Simulation summary

r2SCAN + T-matrix and Boltzmann transport predicts that a Cd(C) center in β-silicon carbide (defects of charge +4 at 1 × 10²⁰ cm⁻³, no scattering by free electrons or holes) (remark: this method missed its lab check on dopants that give free carriers; the defect's scattering is probably a little low) has a lattice thermal conductivity κL at 300 K including only the force-constant perturbation of the defect of 228 W m⁻¹ K⁻¹.